* Fe2CoNi (space group Cmcm), (001) surface, 8.2 Å film: DFT-LDA calculated energy gap 0.00 eV
* (110) orthorhombic PdPtCo2 surface (space group Pmmm, #47), 4.4 Å thick layer: GGA-PBEsol vacuum work function 5.10 eV
* tetragonal TiCu4P2As2 (space group P4/mmm, #123), neutral point defect As_Ti, supercell of 36 atoms: DFT-LDA DOS within ~0.4 eV of EF 0.534 states/eV per atom
* (11-20) trigonal ordered LiCl0.5Br0.5 surface (space group P3m1, #156), 12.0 Å thick layer: GGA-PBEsol (remark: doubtful) mean nearest-neighbour distance 2.353 Å, slab thickness d between the centres of the outermost atoms 10.50 Å, minimum nearest-neighbour distance 2.255 Å
* Mg5HgSTe3Se2 (space group Cm): HSE06@PBE calculated energy gap 2.18 eV
* (001) monoclinic CoRuSi2 surface (space group P21, #4), 4.6 Å thick layer: GGA-PBEsol mean nearest-neighbour distance 2.333 Å, slab thickness d between the centres of the outermost atoms 3.038 Å, minimum nearest-neighbour distance 2.264 Å
* orthorhombic ordered Mg0.5Zn0.5O (space group Cmmm, #65), neutral point defect V_O (site 2 of 2), 32-atom supercell, elemental reference states: GGA-PBEsol E_form 4.81 eV
* FeB-type MnB (space group Pnma): r²SCAN net spin moment 1.02 Bohr magnetons per atom [measured: saturation moment per atom = 0.96 μB (0 K)]
* monoclinic AlScIn2N4 (space group Cm, #8): DFT-LDA atomic volume 13.6 A^3/atom
* sinoite (Si2N2O): HSE06@PBE calculated smallest valence-to-conduction band gap at the same k-point 6.397 eV
* triclinic Al4B24CN27 (space group P1, #1): DFT-LDA maximum spin magnetic moment on a single atom 0.316 μ_B
* (110) cubic BeTe surface (space group F-43m, #216), 7.9 Å thick layer: GGA-PBE (remark: doubtful: it includes the strain energy of another functional's geometry) E_surf 0.41 J m-2